Calculated properties

Crystal, Symmetry, System, Theory, Remark, Result
RhCo₅, #12, -, PBEsol, -, E_f 0.1 eV/atom
Ti2Ag3Al3, Pmmm, -, mBEEF, doubtful: it includes the strain energy of another functional's geometry, E_f -0.2 eV/atom
Hf₂VS₆, #148, at a pressure of 3 GPa, rev-vdW-DF2, -, net magnetization 0.1 Bohr magnetons per atom
LaFeIrSi₂, #5, -, optB88-vdW, -, density of states N(E) averaged over approximately EF ± 0.4 eV 0.535 states/eV per atom